First-principles data

Task: estimate the r²SCAN result for the 119Sn Mössbauer spectrum of Hf3V8Sn (space group P3m1).
Answer: Sn isomer shift δ (vs. CaSnO₃ or SnO₂) 1.31 mm/s, Sn quadrupole splitting 0.18 mm/s, zz component of the Sn electric-field-gradient tensor in its principal axis system -2.11 ×10²¹ V/m² and (Vxx − Vyy)/Vzz at the Sn site 0.24

Q: What does r2SCAN+rVV10 give for the 119Sn Mössbauer spectrum of Hf₂Na₂Se₆Sn (space group #12)?
A: The Sn isomer shift δ (vs. CaSnO₃ or SnO₂) is 3.82 mm/s, the Sn quadrupole splitting is 0.24 mm/s, the zz component of the Sn electric-field-gradient tensor in its principal axis system is -2.91 ×10²¹ V/m² and the (Vxx − Vyy)/Vzz at the Sn site is 0.23.

Task: estimate the r2SCAN+rVV10 result for the 119Sn Mössbauer spectrum of AgCuSn₂Te₄ (space group #42).
Answer: Sn isomer shift δ (vs. CaSnO₃ or SnO₂) 2.66 mm/s, Sn quadrupole splitting -0.31 mm/s, zz component of the Sn electric-field-gradient tensor in its principal axis system 3.49 ×10²¹ V/m² and (Vxx − Vyy)/Vzz at the Sn site 0.63

Q: What does r²SCAN give for the 119Sn Mössbauer spectrum of Ga₈In₆Sn (space group #148)?
A: The Sn isomer shift δ (vs. CaSnO₃ or SnO₂) is 2.59 mm/s, the Sn quadrupole splitting is 0.56 mm/s, the zz component of the Sn electric-field-gradient tensor in its principal axis system is -6.74 ×10²¹ V/m² and the (Vxx − Vyy)/Vzz at the Sn site is 0.00.

Q: What does r2SCAN+rVV10 give for the 119Sn Mössbauer spectrum of In₄S₇Sn (space group #31)?
A: The Sn isomer shift δ (vs. CaSnO₃ or SnO₂) is 3.54 mm/s, the Sn quadrupole splitting is 1.15 mm/s, the zz component of the Sn electric-field-gradient tensor in its principal axis system is -13.8 ×10²¹ V/m² and the (Vxx − Vyy)/Vzz at the Sn site is 0.20.

Q: What does r²SCAN give for the 119Sn Mössbauer spectrum of Pt2InSn2 (space group P63/mmc)?
A: The Sn isomer shift δ (vs. CaSnO₃ or SnO₂) is 1.90 mm/s, the Sn quadrupole splitting is -0.06 mm/s, the zz component of the Sn electric-field-gradient tensor in its principal axis system is 0.75 ×10²¹ V/m² and the (Vxx − Vyy)/Vzz at the Sn site is 0.00.

Q: What does r2SCAN+rVV10 give for the 119Sn Mössbauer spectrum of Ag₄Bi₃SnSr₂ (space group #115)?
A: The Sn isomer shift δ (vs. CaSnO₃ or SnO₂) is 2.38 mm/s, the Sn quadrupole splitting is 1.48 mm/s, the zz component of the Sn electric-field-gradient tensor in its principal axis system is -17.9 ×10²¹ V/m² and the (Vxx − Vyy)/Vzz at the Sn site is 0.00.

Q: What does r²SCAN give for the 119Sn Mössbauer spectrum of Ti4Sn2C (space group I4/mmm)?
A: The Sn isomer shift δ (vs. CaSnO₃ or SnO₂) is 1.75 mm/s, the Sn quadrupole splitting is 0.21 mm/s, the zz component of the Sn electric-field-gradient tensor in its principal axis system is -2.56 ×10²¹ V/m² and the (Vxx − Vyy)/Vzz at the Sn site is 0.00.

Task: estimate the r²SCAN result for the 119Sn Mössbauer spectrum of LaNi₂SbSn (space group #129).
Answer: Sn isomer shift δ (vs. CaSnO₃ or SnO₂) 1.69 mm/s, Sn quadrupole splitting 1.21 mm/s, zz component of the Sn electric-field-gradient tensor in its principal axis system -14.5 ×10²¹ V/m² and (Vxx − Vyy)/Vzz at the Sn site 0.00

Task: estimate the r²SCAN result for the 119Sn Mössbauer spectrum of Cr₂KO₈Sn (space group #1).
Answer: Sn isomer shift δ (vs. CaSnO₃ or SnO₂) 0.18 mm/s, Sn quadrupole splitting -0.23 mm/s, zz component of the Sn electric-field-gradient tensor in its principal axis system 2.61 ×10²¹ V/m² and (Vxx − Vyy)/Vzz at the Sn site 0.69

Task: estimate the r²SCAN result for the 119Sn Mössbauer spectrum of HfTaSn (space group I4/mmm).
Answer: Sn isomer shift δ (vs. CaSnO₃ or SnO₂) 1.56 mm/s, Sn quadrupole splitting 0.24 mm/s, zz component of the Sn electric-field-gradient tensor in its principal axis system -2.84 ×10²¹ V/m² and (Vxx − Vyy)/Vzz at the Sn site 0.00

Task: estimate the r²SCAN result for the 119Sn Mössbauer spectrum of BaInPd₂Sn (space group #129).
Answer: Sn isomer shift δ (vs. CaSnO₃ or SnO₂) 1.89 mm/s, Sn quadrupole splitting 0.07 mm/s, zz component of the Sn electric-field-gradient tensor in its principal axis system -0.82 ×10²¹ V/m² and (Vxx − Vyy)/Vzz at the Sn site 0.00

Task: estimate the r2SCAN+rVV10 result for the 119Sn Mössbauer spectrum of Sr3SnN (space group C2/m).
Answer: Sn isomer shift δ (vs. CaSnO₃ or SnO₂) 2.05 mm/s, Sn quadrupole splitting -2.23 mm/s, zz component of the Sn electric-field-gradient tensor in its principal axis system 26.7 ×10²¹ V/m² and (Vxx − Vyy)/Vzz at the Sn site 0.22

Task: estimate the r²SCAN result for the 119Sn Mössbauer spectrum of Br₄F₄SnSr₃ (space group #99).
Answer: Sn isomer shift δ (vs. CaSnO₃ or SnO₂) 4.43 mm/s, Sn quadrupole splitting -0.29 mm/s, zz component of the Sn electric-field-gradient tensor in its principal axis system 3.54 ×10²¹ V/m² and (Vxx − Vyy)/Vzz at the Sn site 0.00

Task: estimate the r²SCAN result for the 119Sn Mössbauer spectrum of BaI₆O₁₈Sn (space group #146).
Answer: Sn isomer shift δ (vs. CaSnO₃ or SnO₂) 0.00 mm/s, Sn quadrupole splitting 0.02 mm/s, zz component of the Sn electric-field-gradient tensor in its principal axis system -0.25 ×10²¹ V/m² and (Vxx − Vyy)/Vzz at the Sn site 0.00

Task: estimate the r²SCAN result for the 119Sn Mössbauer spectrum of AsCuSe₃Sn (space group #11).
Answer: Sn isomer shift δ (vs. CaSnO₃ or SnO₂) 3.61 mm/s, Sn quadrupole splitting -0.59 mm/s, zz component of the Sn electric-field-gradient tensor in its principal axis system 7.06 ×10²¹ V/m² and (Vxx − Vyy)/Vzz at the Sn site 0.31

Task: estimate the r²SCAN result for the 119Sn Mössbauer spectrum of La4AgSnO (space group Cmcm).
Answer: Sn isomer shift δ (vs. CaSnO₃ or SnO₂) 1.84 mm/s, Sn quadrupole splitting 0.62 mm/s, zz component of the Sn electric-field-gradient tensor in its principal axis system -7.28 ×10²¹ V/m² and (Vxx − Vyy)/Vzz at the Sn site 0.43

Q: What does r2SCAN+rVV10 give for the 119Sn Mössbauer spectrum of Ce₂Cs₂Se₆Sn (space group #12)?
A: The Sn isomer shift δ (vs. CaSnO₃ or SnO₂) is 3.70 mm/s, the Sn quadrupole splitting is 0.12 mm/s, the zz component of the Sn electric-field-gradient tensor in its principal axis system is -1.47 ×10²¹ V/m² and the (Vxx − Vyy)/Vzz at the Sn site is 0.35.

Task: estimate the r²SCAN result for the 119Sn Mössbauer spectrum of Pd12SnSb3 (space group P4/mmm).
Answer: Sn isomer shift δ (vs. CaSnO₃ or SnO₂) 1.67 mm/s, Sn quadrupole splitting 0.07 mm/s, zz component of the Sn electric-field-gradient tensor in its principal axis system -0.86 ×10²¹ V/m² and (Vxx − Vyy)/Vzz at the Sn site 0.00

Q: What does r²SCAN give for the 119Sn Mössbauer spectrum of Ni₁₄SnZn (space group #123)?
A: The Sn isomer shift δ (vs. CaSnO₃ or SnO₂) is 1.35 mm/s, the Sn quadrupole splitting is -0.22 mm/s, the zz component of the Sn electric-field-gradient tensor in its principal axis system is 2.70 ×10²¹ V/m² and the (Vxx − Vyy)/Vzz at the Sn site is 0.00.

Task: estimate the r²SCAN result for the 119Sn Mössbauer spectrum of Fe₃GeSn (space group #166).
Answer: Sn isomer shift δ (vs. CaSnO₃ or SnO₂) 1.78 mm/s, Sn quadrupole splitting 1.56 mm/s, zz component of the Sn electric-field-gradient tensor in its principal axis system -18.9 ×10²¹ V/m² and (Vxx − Vyy)/Vzz at the Sn site 0.00

Q: What does r²SCAN give for the 119Sn Mössbauer spectrum of AgBaGaSn₂ (space group #119)?
A: The Sn isomer shift δ (vs. CaSnO₃ or SnO₂) is 1.98 mm/s, the Sn quadrupole splitting is 1.07 mm/s, the zz component of the Sn electric-field-gradient tensor in its principal axis system is -12.9 ×10²¹ V/m² and the (Vxx − Vyy)/Vzz at the Sn site is 0.05.

Task: estimate the r²SCAN result for the 119Sn Mössbauer spectrum of C₂SbSc₄Sn (space group #187).
Answer: Sn isomer shift δ (vs. CaSnO₃ or SnO₂) 2.22 mm/s, Sn quadrupole splitting 3.07 mm/s, zz component of the Sn electric-field-gradient tensor in its principal axis system -37.0 ×10²¹ V/m² and (Vxx − Vyy)/Vzz at the Sn site 0.00

Q: What does r²SCAN give for the 119Sn Mössbauer spectrum of GaRh₄Sc₂Sn (space group #166)?
A: The Sn isomer shift δ (vs. CaSnO₃ or SnO₂) is 1.34 mm/s, the Sn quadrupole splitting is -0.10 mm/s, the zz component of the Sn electric-field-gradient tensor in its principal axis system is 1.18 ×10²¹ V/m² and the (Vxx − Vyy)/Vzz at the Sn site is 0.00.